First-principles data

Compound	System	Method	Ge-C distance (bond that the reaction forms) [Å]	Ge-C Mayer bond order (bond that the reaction forms)
intermediate species in the vapor-phase ligand exchange of Rh(CH2CHCH2)(CO)2 with GeH4 producing RhH(CO)2 and GeH3CH2CHCH2	spin singlet, Rh-C retained and Rh-H formed, other reacting bonds absent	ωB97X-D3(BJ)	3.28	0.07